monoclinic Na₂CO₃ [C2/m] by PW91 -> calculated widest gap near the Fermi level 4.238 eV, calculated gap between filled and empty levels 4.238 eV
tetragonal lithium barium nitride Li₄BaN₂ [I4₁/amd] by PET-OMAD-S (machine-learned potential) -> elastic constant C44 13.82 GPa, Poisson's ratio (Hill average) 0.305, longitudinal speed of sound in a polycrystal 5.121 km/s, transverse speed of sound in a polycrystal 2.712 km/s, elastic Debye temperature 369.1 K
monoclinic BiSbSeTe₂ [Pm] by PET-OMat-S+D3(BJ) (machine-learned potential) (remark: without LO-TO splitting) -> top optical phonon 167 cm⁻¹
orthorhombic gold oxide Au₂O₃ [Fdd2], (010) surface, 6.4 Å thick film by PBEsol -> electron affinity 6.42 eV